| Compound | Symmetry | System | Theory | Result |
|---|---|---|---|---|
| ordered Zr0.5Ti0.5As | P63mc | - | AM05 | D(E) averaged from about 0.2 eV below to about 0.2 eV above E_F 0.398 states/eV per atom |
| Sc3Si | P63/mmc | - | PBEsol+SOC | D(E) averaged from about 0.2 eV below to about 0.2 eV above E_F 1.534 states/eV per atom |
| TaW4 | R-3m | +2% isotropic strain within the (11-20) plane | OFR2 | D(E) averaged from about 0.2 eV below to about 0.2 eV above E_F 0.385 states/eV per atom; elastic strain energy 17.55 meV atom⁻¹; mean in-plane normal stress in the tension-positive convention 8.865 GPa |
| TaRuFe4 | F-43m | - | PBEsol+SOC | D(E) averaged from about 0.2 eV below to about 0.2 eV above E_F 1.313 states/eV per atom; maximum atom-resolved spin moment 1.832 μ_B; largest absolute orbital contribution to an atom's magnetic moment 0.099 μ_B |
| Zr2AuAl3 | R-3m | - | PBEsol | D(E) averaged from about 0.2 eV below to about 0.2 eV above E_F 0.722 states/eV per atom; Voigt–Reuss–Hill shear modulus 86.36 GPa; Young's modulus (Voigt–Reuss–Hill average) 213.4 GPa; elastic constant C11 250.0 GPa; elastic constant C12 64.68 GPa; elastic constant C13 80.09 GPa |
| BaZnGa | P63/mmc | - | r²SCAN | D(E) averaged from about 0.2 eV below to about 0.2 eV above E_F 0.789 states/eV per atom; Drude plasma energy ħω_p averaged over directions 4.507 eV; Drude ħω_p (ab-plane component) 5.334 eV; ω_p ∥ c 2.006 eV; product of resistivity and electron mean free path, averaged over directions 14.70 10⁻¹⁶ Ω m²; product of resistivity and electron mean free path in the ab plane 11.04 10⁻¹⁶ Ω m² |
| Zr3BN | R-3 | keeping the Zr3CN lattice | BLYP | D(E) averaged from about 0.2 eV below to about 0.2 eV above E_F 0.704 states/eV per atom |
| ZnIr2Ga | Fm-3m | - | MS2 | D(E) averaged from about 0.2 eV below to about 0.2 eV above E_F 0.228 states/eV per atom; ⟨v_F⟩ 10.22 10⁵ m/s |
| Sc2CuGa3 | P3m1 | keeping the Sc2AuGa3 lattice | WC | D(E) averaged from about 0.2 eV below to about 0.2 eV above E_F 0.244 states/eV per atom |
| Mg4PdTl | I422 | - | r2SCAN+rVV10 | D(E) averaged from about 0.2 eV below to about 0.2 eV above E_F 0.340 states/eV per atom |
| Sc6Al2CN | Fm-3m | ε_[111] = -2.4%, uniaxial | MS1 | D(E) averaged from about 0.2 eV below to about 0.2 eV above E_F 0.316 states/eV per atom; elastic strain energy 7.342 meV atom⁻¹; longitudinal stress in uniaxial tension (+) or compression (−) -5.181 GPa |
| AlRuAs | P4/nmm | keeping the MgRuAs lattice | LDA | D(E) averaged from about 0.2 eV below to about 0.2 eV above E_F 0.255 states/eV per atom |
| SrPtGe2 | R-3m | - | WC | D(E) averaged from about 0.2 eV below to about 0.2 eV above E_F 0.311 states/eV per atom; ⟨v_F⟩ 7.067 10⁵ m/s |
| BaAuCuGe2 | I-4m2 | - | LAK | D(E) averaged from about 0.2 eV below to about 0.2 eV above E_F 0.368 states/eV per atom |
| Ni2Te | Cmcm | - | LDA | D(E) averaged from about 0.2 eV below to about 0.2 eV above E_F 1.054 states/eV per atom |
| RuWCN | I41md | - | rev-vdW-DF2 | D(E) averaged from about 0.2 eV below to about 0.2 eV above E_F 0.611 states/eV per atom |
| V5Fe | P4/mmm | - | TM | D(E) averaged from about 0.2 eV below to about 0.2 eV above E_F 0.978 states/eV per atom |
| NbRuRhPt | Pmmm | keeping the MoRuRhPt lattice | LDA | D(E) averaged from about 0.2 eV below to about 0.2 eV above E_F 0.526 states/eV per atom; ⟨v_F⟩ 5.337 10⁵ m/s |
| VW2B2 | P4/mbm | - | r2SCAN-L | D(E) averaged from about 0.2 eV below to about 0.2 eV above E_F 0.454 states/eV per atom |
| Au4AgIn | C2/m | - | OFR2 | D(E) averaged from about 0.2 eV below to about 0.2 eV above E_F 0.308 states/eV per atom |
| TaReS3Se | P3m1 | - | rVV10 | D(E) averaged from about 0.2 eV below to about 0.2 eV above E_F 0.742 states/eV per atom; Voigt–Reuss–Hill shear modulus 21.55 GPa; Young's modulus (Voigt–Reuss–Hill average) 57.04 GPa; elastic constant C11 143.8 GPa; elastic constant C12 90.29 GPa; elastic constant C13 6.93 GPa |
| NbNiPt | C2/c | +4.5% isotropic strain within the (001) plane | HSEsol | D(E) averaged from about 0.2 eV below to about 0.2 eV above E_F 0.506 states/eV per atom; elastic strain energy 75.68 meV atom⁻¹; mean in-plane normal stress in the tension-positive convention 17.41 GPa |
| ordered Sn0.25Ge0.75 | R3m | +0.5% isotropic strain within the (0001) plane | r²SCAN | D(E) averaged from about 0.2 eV below to about 0.2 eV above E_F 0.041 states/eV per atom; elastic strain energy 0.555 meV atom⁻¹; mean in-plane normal stress in the tension-positive convention 0.688 GPa |
| ordered Sn0.25Si0.25Ge0.5 | Pm | - | PBEsol | D(E) averaged from about 0.2 eV below to about 0.2 eV above E_F 0.045 states/eV per atom |